Computed values

trigonal MnTiP₂ (P3̄m1) | SevenNet-0 (machine-learned potential) | mean atomic volume: 15 A^3/atom
A15 Nb₃Al | PET-MAD-S 1.6 (machine-learned potential) | mean atomic volume: 18 A^3/atom
monoclinic HfZr₂GeSi₂N₈ (Pm) | PET-OMat-S+D3(BJ) (machine-learned potential) | mean atomic volume: 14 A^3/atom
orthorhombic Pb₄Sn₂S₄TeSe (Amm2) | PBE | mean atomic volume: 30 A^3/atom